Simulation summary

| Formula | Symmetry | System | Functional | Shortest P-Si distance [Å] | Shortest P-Ti distance [Å] |
|---|---|---|---|---|---|
| TiSi₂ | Fddd, orthorhombic | P interstitial (Pᵢ), another low site, P takes a site of Si and pushes that atom out, P next to 3 Si and 4 Ti, host Si displaced off the lattice sites, 0.44 Å from the nearest ideal Si site | r²SCAN | 2.19 | 2.41 |